Calculations on Mg2TiSnO6 in R3 with PBEsol yield a direction-averaged hole mass mh (harmonic mean) of 1.619 mₑ, a Hill shear modulus of 79.31 GPa, a polycrystalline Young's modulus (Hill) of 203.8 GPa, a C11 of 296.3 GPa, a C12 of 131.1 GPa and a C13 of 86.35 GPa. Calculations on ordered Ga0.2Al0.8P in I-4 with BEEF-vdW yield a direction-averaged hole mass mh (harmonic mean) of 0.337 mₑ. Calculations on ordered MoS1.5Te0.5 in Pm with rev-vdW-DF2 yield a direction-averaged hole mass mh (harmonic mean) of 1.024 mₑ. Calculations on LaY3Se8 in Cm with HSE06 yield a direction-averaged hole mass mh (harmonic mean) of 0.877 mₑ, a Hill shear modulus of 23.15 GPa, a polycrystalline Young's modulus (Hill) of 61.56 GPa, a maximum phonon frequency at Γ (simulation cell) of 294.5 cm^-1, a Poisson's ratio (Hill) of 0.330 and a polycrystalline longitudinal sound velocity of 4.174 km s⁻¹. Calculations on LiTiPdGa in F-43m with r²SCAN yield a direction-averaged hole mass mh (harmonic mean) of 0.938 mₑ. Calculations on HgSbO2F in P21/m with MS-PBEl yield a direction-averaged hole mass mh (harmonic mean) of 1.109 mₑ. With PBEsol, we obtain for Li4SrBi2 in R-3m a direction-averaged hole mass mh (harmonic mean) of 0.170 mₑ, a Hill shear modulus of 23.68 GPa, a polycrystalline Young's modulus (Hill) of 55.75 GPa, a C11 of 71.11 GPa and a C12 of 11.77 GPa. With PBEsol, we obtain for Ca2ScTaO6 in R-3 a direction-averaged hole mass mh (harmonic mean) of 0.722 mₑ, a Hill shear modulus of 37.66 GPa, a polycrystalline Young's modulus (Hill) of 104.8 GPa, a C11 of 311.0 GPa and a C12 of 130.0 GPa. With r²SCAN, we obtain for La2Al2O2Se3S in Pmc21 a direction-averaged hole mass mh (harmonic mean) of 0.534 mₑ. With SCAN+rVV10, we obtain for K2BeO2 in I4/mmm (remark: doubtful) a direction-averaged hole mass mh (harmonic mean) of 2.491 mₑ. With MVS, we obtain for Pb2HfSe4 in I4/mmm a direction-averaged hole mass mh (harmonic mean) of 0.200 mₑ. Calculations on Sr2SnO2SeS in Cm with PBEsol yield a direction-averaged hole mass mh (harmonic mean) of 0.985 mₑ, a Hill shear modulus of 28.63 GPa, a polycrystalline Young's modulus (Hill) of 73.98 GPa, a maximum phonon frequency at Γ (simulation cell) of 573.9 cm^-1, a ΔE_mix vs. C2/m Sr2SnO2S2 and C2/m Sr2SnO2Se2 of 3.933 meV atom⁻¹ and a Poisson's ratio (Hill) of 0.292. Calculations on PtSn2Se6 in R-3 with mBEEF yield a direction-averaged hole mass mh (harmonic mean) of 0.292 mₑ. Calculations on Cd4MgS4Te in I-4m2 with r²SCAN yield a direction-averaged hole mass mh (harmonic mean) of 0.584 mₑ. With TASK, we obtain for Ba2SrCaSe4 in P2/m a direction-averaged hole mass mh (harmonic mean) of 0.651 mₑ. With r²SCAN, we obtain for ZrHf2O6 in Cm (remark: doubtful) a direction-averaged hole mass mh (harmonic mean) of 2.621 mₑ. Calculations on BeZn7S5Se3 in P3m1 with PBEsol yield a direction-averaged hole mass mh (harmonic mean) of 0.389 mₑ, a Hill shear modulus of 34.14 GPa, a polycrystalline Young's modulus (Hill) of 88.88 GPa, a C11 of 122.2 GPa and a C12 of 55.51 GPa. With SCAN+rVV10, we obtain for Al2Ga2N3P in Cm a direction-averaged hole mass mh (harmonic mean) of 0.363 mₑ. Calculations on Ag2CdGeTe2Se2 in C2 with r²SCAN (remark: doubtful: the gap is so narrow that the bands may be inverted) yield a direction-averaged hole mass mh (harmonic mean) of 0.601 mₑ. Calculations on CsKRb2Mg4P4 in I4mm with vdW-DF2 (remark: doubtful) yield a direction-averaged hole mass mh (harmonic mean) of 0.820 mₑ. With HSE06, we obtain for RbCsMgCl4 in I4mm (remark: doubtful) a direction-averaged hole mass mh (harmonic mean) of 2.882 mₑ. With r²SCAN, we obtain for MgGe4O9 in C2 (remark: doubtful) a direction-averaged hole mass mh (harmonic mean) of 5.549 mₑ. Calculations on FrFeF6 in R-3 with SCAN+rVV10 (remark: doubtful) yield a direction-averaged hole mass mh (harmonic mean) of 4.916 mₑ. Calculations on Rb2K2SeS in Pmn21 with r²SCAN yield a direction-averaged hole mass mh (harmonic mean) of 1.760 mₑ, a maximum phonon frequency at Γ (simulation cell) of 188.4 cm^-1 and a ΔE_mix vs. Pnma RbKS and Pnma RbKSe of 3.070 meV atom⁻¹. With PBEsol, we obtain for PtSiS in Pca21 a direction-averaged hole mass mh (harmonic mean) of 0.389 mₑ, a Hill shear modulus of 89.16 GPa, a polycrystalline Young's modulus (Hill) of 226.7 GPa, a Poisson's ratio (Hill) of 0.272 and a polycrystalline longitudinal sound velocity of 5.673 km s⁻¹. Calculations on Ga4PAs2Sb in I-4 with PBEsol yield a direction-averaged hole mass mh (harmonic mean) of 0.080 mₑ, a Hill shear modulus of 41.46 GPa, a polycrystalline Young's modulus (Hill) of 103.2 GPa, a C11 of 106.2 GPa and a C12 of 47.57 GPa. With PBEsol, we obtain for FrInTe2 in P63/mmc a direction-averaged hole mass mh (harmonic mean) of 0.456 mₑ. Calculations on KICl in Cm with AM05 (remark: doubtful) yield a direction-averaged hole mass mh (harmonic mean) of 1.394 mₑ. Calculations on MgAl2GeN4 in I-42m with MGGAC (remark: doubtful) yield a direction-averaged hole mass mh (harmonic mean) of 0.771 mₑ. With GFN1-xTB (tight binding), we obtain for BeAg2IBr3 in Cm a direction-averaged hole mass mh (harmonic mean) of 1.376 mₑ, a Hill shear modulus of 5.12 GPa, a polycrystalline Young's modulus (Hill) of 14.07 GPa, a maximum phonon frequency at Γ (simulation cell) of 533.6 cm^-1, a ΔE_mix vs. I-42m BeAg2I4 and I-42m BeAg2Br4 of -4.356 meV atom⁻¹ and a Poisson's ratio (Hill) of 0.374. With rVV10, we obtain for ordered Sc0.5In0.5N in C2/m (remark: doubtful) a direction-averaged hole mass mh (harmonic mean) of 0.621 mₑ. Calculations on Ge6S2Te3Se in Cm with LDA (remark: doubtful) yield a direction-averaged hole mass mh (harmonic mean) of 0.211 mₑ.